Simulation summary

With r²SCAN+rVV10, we obtain for HfCl4 adsorbed on a full inhibitor layer of (dimethylamino)dimethyl(octyl)silane (bound by SiMe2(nOct)(NMe2) → SiC11H26N* + CH3*; 1.3 per nm²), less one molecule per cell, on bare tungsten(110) (1.48 nm² periodic slab model) a shortest distance from the molecule's Cl to the surface's W of 2.55 angstrom, a shortest distance from the molecule's Hf to the surface's W of 2.94 angstrom, a h(Hf) of the precursor above the uppermost heavy atom of the unperturbed layer of -1.3 angstrom and a Q_Bader(adsorbate) of -0.79 e.